First-principles data

V_O defect in the interface region of a-SiO2 on a-InGaZnO4, interface model 2, 1.8 Å into the amorphous SiO2 from interface 1, total charge 0, reaction: Si-Si + NH3 → Si-NH2 + H-Si / RPBE (remark: one path at one site in one model; may include a change elsewhere in the stack; more than one step, with one saddle converged; not checked against measurements) / ETS relative to neutral site + NH3(g) 1.16 eV
regular In-O bond near the a-Al2O3/a-InGaZnO4 interface, 2.0 Å into the amorphous InGaZnO4 from interface 1, total charge 0, reaction: In-O + NH3 → In-NH2 + H-O / r²SCAN (remark: one path at one site in one model; the bonds that change differ from those named; an end point may not be fully relaxed; more than one step, with one saddle converged; not checked against measurements) / ETS relative to neutral site + NH3(g) 1.02 eV
regular Si-Si bond site in the near-interface region of SiO2 on (001)-oriented Si0.75Ge0.25 pseudomorphically strained to Si, 1.6 Å into the Si0.75Ge0.25 from interface 1, total charge 0, reaction: Si-Si + NH3 → Si-NH2 + H-Si / HISS (remark: one path at one site in one model; the bonds that change differ from those named; not checked against measurements) / ETS relative to neutral site + NH3(g) 3.13 eV / EFS relative to neutral site + NH3(g) 1.23 eV
regular bond between two germanium atoms near the Ge(001)/GeO2 interface, 1.1 Å into the Ge from interface 1, total charge 0, reaction: among the atoms of Ge-Ge + NH3, a step that breaks Ge-Ge, Ge-Ge, Ge-N and N-H and forms Ge-H, Ge-N and Ge-H / r²SCAN (remark: one path at one site in one model; a more direct path may be much lower; not checked against measurements) / ETS relative to neutral site + NH3(g) 2.93 eV